First-principles data

the gas-phase reaction SiH3(NHtBu) → SiH3(NH2) + Me2C=CH2 was studied in r²SCAN-D4//PBE0-D3(BJ) (remark: not checked against measurements), where its enthalpy of activation at 298 K (one step) equals 263.9 kJ/mol. the reaction SiF3* → SiF2* + F* on Ni/Si-terminated NiSi(010) (axes b < a < c) was studied in harmonic transition-state theory on rev-vdW-DF2 (remark: this method missed its lab check on barriers), where its 200 °C forward rate constant, log10(k/s⁻¹) equals 8.9, its 300 °C forward rate constant, log10(k/s⁻¹) equals 9.5, its 400 °C forward rate constant, log10(k/s⁻¹) equals 10.0 and its log10 of the reverse rate coefficient in s⁻¹ per surface site at 300 °C, for unit coverages of the reacting species equals 7.0. Within LC-ωPBE-D3(BJ)/SMD//B3LYP-D4, aqueous Si–N bond hydrolysis in the silicon nitride model cluster Si(NH2)3-NHSiH3 with assistance from H2PO4⁻ (3 additional explicit H₂O, etchant at 1 mol L⁻¹, associative reaction path) (remark: this method missed its lab check) is found to have a ΔG of the reactant complex vs. separated reactants (25 °C) of 5.7 kJ/mol, a ΔG‡(TS1) vs. separated reactants (Si–O formation, 25 °C) of 28.3 kJ/mol, a free-energy difference at 25 °C (first intermediate, an adduct, minus separated reactants) of 0.2 kJ/mol, a Gibbs free energy of the second transition state (H transfer) relative to the separated reactants at 25 °C of 1.6 kJ/mol, a ΔG(IM2) relative to isolated reactants (adduct, T = 25 °C) of -19.2 kJ/mol and a Gibbs free energy of TS3 (H transfer) relative to the separated reactants at 25 °C of -10.2 kJ/mol. Within rev-vdW-DF2//r²SCAN+rVV10, bis(diethylamino)silane adsorbed on a full inhibitor layer of aniline (bound by aniline → C6H6N* + ½ H2; 2.0 per nm²), less one molecule per cell, on bare W(110) (1.48 nm² cell) (remark: not checked against measurements) is found to have a molecular adsorption energy (negative if bound) of -3.61 eV. Within rev-vdW-DF2, AlF-precovered Rh(111) (11.9 AlF per nm²) with adsorbed N(CH3)3 (lateral cell area: 1.01 nm²) (remark: the search may have missed a lower arrangement of the layer) is found to have a d_C–N of the adsorbed species of 1.46 Å. Within r²SCAN, an O atom (bonded to 1 In and 3 Zn; 3.74 Å from the defect) at interstitial H (charge -1; as a hydroxyl; nearest metals Zn at 2.5 Å, Zn at 2.5 Å, Zn at 2.6 Å, Zn at 2.6 Å and In at 2.7 Å) in indium zinc oxide (amorphous, 1 In per 2 Zn) (remark: such values missed their lab check; a learned potential made the glass; it may ionize in a larger cell; metals trap two of the electrons, and in HSE06 such forms are almost never as stable as charge +1) is found to have a ¹⁷O quadrupole coupling C_Q (eQV_zz/h) of -3.39 MHz and an asymmetry parameter η of the electric field gradient tensor of 0.14. A Hf atom (in C11H13Hf; bonded to 11 C, and to O of the surface) of the adsorbed product of the step O-H* + HfCp2Me2 → O-Hf(C5H5)2Me* + CH4 on hydroxylated α-cristobalite SiO2(101) (single silanols, 4.9 OH/nm²) (0.61 nm⁻² coverage) was studied in PBEsol ΔSCF on r²SCAN+rVV10 geometries (remark: its lab check passed, but had no case like this; its calibration, in a metal, may not carry over; the product may have lower forms; less sure for a transition metal in a compound), where its Hf 4f7/2 XPS peak position on a binding-energy scale zeroed at the adsorbate-free surface's vacuum level and calibrated with one measured line equals 21.26 eV. A Mn atom occupying a Hf lattice site in monoclinic hafnia [#14] (net spin moment: 3 μB for charge 0, 4 μB for charge -1) was studied in HISS (remark: this method missed its lab check), where its acceptor ionization energy (0/−) equals 2.10 eV and its (0/−) level's depth below the conduction band minimum equals 4.47 eV. The H interstitial neighboring a lattice vacancy in diamond (carbon) (charge 0, spin 3/2, about C3v symmetry, nucleus: H with 1 C at 1.12 Å, part of the defect, 1.95 Å from the atom with the most spin) was studied in r²SCAN on HSE06 geometries (remark: a state with opposed spins is lower; not HSE06's ground state), where its A_iso(¹H) equals 1.54 MHz, its ¹H anisotropic hyperfine constant b (A∥ = a + 2b) equals 7.12 MHz and its atomic spin population (Voronoi partitioning) equals 0.177 electrons. Within ωB97M-V//ωB97X-D3(BJ), the reaction TaF5(g) + SiH4(g) → Ta(SiH3)F4(g) + HF(g) (remark: not checked against measurements) is found to have a heat of reaction ΔH at 298 K of 175.5 kJ/mol, a reaction Gibbs energy Δ_rG at 100 °C and 1 bar of 166.4 kJ/mol, a reaction Gibbs energy Δ_rG at 200 °C and 1 bar of 164.0 kJ/mol, a reaction Gibbs energy Δ_rG at 300 °C and 1 bar of 161.5 kJ/mol and a reaction Gibbs energy Δ_rG at 400 °C and 1 bar of 158.8 kJ/mol. Within PBEsol on HSE06 geometries, the model's 32 Ga atoms bonded to four O in the β-Ga2O3 in a stack of amorphous SiO2 on β-Ga2O3(010) (remark: atoms' shifts narrowly missed their lab check; one small model of the interface) is found to have a mean initial-state Ga 2p binding-energy shift (relative to the mean line inside the β-Ga2O3) of 0.13 eV, a lowest initial-state Ga 2p binding-energy shift (relative to the mean line inside the β-Ga2O3) of -0.63 eV and a highest initial-state Ga 2p binding-energy shift (relative to the mean line inside the β-Ga2O3) of 0.73 eV. interstitial H in amorphous InGaZnO4 of low density (5.53 g/cm³) (168-atom sample no. 7, Fermi level at the conduction band minimum, against ½H2) was studied in HSE06 (relaxed in HSE06) (remark: a learned potential made the glass; not checked against measurements; includes a lasting rearrangement of the glass), where its formation energy of a hydroxyl with two nearby trapped electrons at the most stable site in charge state -1 equals -0.56 eV. the water-solvated [Ru(C4H4O6)(H2O)3] complex (octahedral, singlet, ligand bound by 1 alcohol OH and 2 carboxyl O, protonated at alcohol O and coordinated alcohol O; ligand, in any protonation state: L-tartrate) was studied in B3LYP-D4/C-PCM with no outer waters, where its highest harmonic frequency equals 3809 1/cm. Within PBEsol on r²SCAN geometries, Sc interstitial in hydrogenated amorphous silicon carbonitride (a-SiCN:H, 39 at.% H) (q = +2, E_F = E_g/2 above the VBM, average of the lowest-energy sites of all cells) (remark: not checked against measurements; the glass is a bond-switching model; the glass settled further in some cells) is found to have a solution energy with bulk scandium as the reference state of 1.38 eV and an incorporation energy relative to an isolated Sc atom of -3.15 eV. Within r²SCAN+rVV10, monoclinic P21/c ZrO2 with 6.25% cation-site Ni doping and 3.12% of O sites vacant for charge compensation (unstressed, disorder represented by a single Zr30Ni2O62 quasirandom cell) is found to have a monoclinic cell angle of 99.4 deg, a cell volume normalised by the number of cation sites of 34.94 Å3 and a net spin magnetic moment of the simulation cell, parallel initial spins of 4 μB. Within rev-vdW-DF2, a cluster of 2 Co atoms on a WSe2 monolayer (lowest-energy structure found, unreacted with the surface) (remark: the same calculation in r2SCAN+rVV10 missed its lab check; an atom lies within the surface; rests on an intact structure that is metastable against reacting with the surface; the flat form isn't level) is found to have an average adatom–adatom binding energy per atom of the cluster, isolated-adatom reference (positive = attractive) of 0.52 eV, a binding energy of one atom to the rest of the adsorbed cluster, relative to an isolated adatom (positive if bound) of 1.03 eV, an energy per atom relative to the bulk metal of 2.58 eV and an E_bind per atom, free-atom reference (positive = stable) of 2.59 eV.